DFT results

Q: What does PBEsol+DMFT give for Ti2Mn2VFeAl2 (P-4m2)?
A: The largest persistent d-electron local moment in the paramagnet is 2.220 Bohr magnetons and the max. d-shell μ_inst is 2.780 Bohr magnetons.

Task: estimate the PBEsol result for InGaO3 II (+2.25% [11-20]/[0001] shear strain).
Answer: strain energy 1.684 meV/atom and σ_shear 2.077 GPa

Task: estimate the MACE-MPA-0 (machine-learned potential) result for Mg3WN4 (I-42m).
Answer: B_0 126 GPa

Q: What does PET-MAD-S 1.6 (machine-learned potential) give for HfZr5C3N3 (#8)?
A: The B_0 is 220 GPa.

Task: estimate the PBEsol result for InPbTe2 (#123).
Answer: density of electronic states g(E) within roughly 0.2 eV on either side of the Fermi level 0.408 states/eV per atom

Task: estimate the SevenNet-l3i5 (machine-learned potential) result for Cd2Ge2PBi2As (#1) (P1 ordering, 50% unlike pairs).
Answer: G_H 8.15 GPa, Hill-averaged Young's modulus 22.77 GPa, highest Γ-point phonon frequency of the simulation cell 324.2 cm^-1, energy relative to the C2 ordering -13.53 meV/atom, VRH Poisson's ratio 0.397 and aggregate compressional wave velocity V_P 2.773 km s⁻¹

Task: estimate the HSE06 result for GaIn4AsSb4 (#160) (+1.5% strain applied along the [0001] axis).
Answer: calculated bandgap 0.00 eV

Task: estimate the r²SCAN result for NaHg2GaO4 (#121).
Answer: m_e* 0.11 m_0

Task: estimate the vdW-DF-cx result for Ga2Te2ClBr (#8).
Answer: hole effective mass m_h* harmonically averaged over directions 0.571 m_0

Q: What does HSE06+D3 give for C12H10O2 (#14)?
A: The calculated bandgap is 3.37 eV.

Q: What does BLYP give for PbHg3S4 (#215)?
A: The V/N is 31.2 Å3/atom.

Task: estimate the HSE06 result for CaNi2Pd2Ga6 (#38) (remark: doubtful: it includes the strain energy of another functional's geometry).
Answer: E_f -0.57 eV per atom

Task: estimate the SCAN+rVV10 result for ZrS2O6 (P-3m1) (on the lattice of ZrSe2O6).
Answer: calculated minimum direct energy gap 3.598 eV

Q: What does PBEsol give for TiAl7 (#225) (remark: doubtful)?
A: The G_H is 36.96 GPa, the Hill-averaged Young's modulus is 98.21 GPa, the second-order elastic constant C44 is 40.14 GPa, the VRH Poisson's ratio is 0.329, the aggregate compressional wave velocity V_P is 6.851 km s⁻¹ and the transverse sound velocity v_t of the polycrystalline aggregate is 3.462 km s⁻¹.

Task: estimate the PBEsol result for Ba2SrTa2O8 (#166).
Answer: m_e* 0.42 m_0

Q: What does r²SCAN give for EuGe3 (#194)?
A: The total magnetic moment per atom is 1.71 μB per atom.